{"formula": "the aqueous cleavage of the Si-N bond of Si(NH2)3-N(SiH3)2 (a cluster model of silicon nitride) by water (helped by H3PO4)", "case": "3 further explicit waters, etchant at 1 mol/L, associative path", "xc": "PBE0-D3(BJ)/SMD//B3LYP-D4", "remark": "this method missed its lab check; in ωB97M-V/SMD it lies below a neighboring minimum, so is no barrier from that side", "Gibbs energy of the fifth transition state relative to the separated reactants (H transfer, 25 °C) [kJ/mol]": -53.9}